DFT results

HfO2 in P42/nmc by r2SCAN (remark: doubtful: it includes the strain energy of another functional's geometry) → ΔH_f -3.87 eV atom⁻¹; vs experimental value: HfO2 (monoclinic, P21/c): formation enthalpy -1144.7 kJ/mol (298 K)
cubic I3NaPb in #221 by MACE-MPA-0+D3(BJ) (machine-learned potential) → ΔH_f -0.93 eV atom⁻¹
trigonal SSe3W2 in #164 by PBE+D3(BJ) → ΔH_f -0.64 eV atom⁻¹
tetragonal copper indium oxide (CuInO2) in #99 by PBE → ΔH_f -0.67 eV atom⁻¹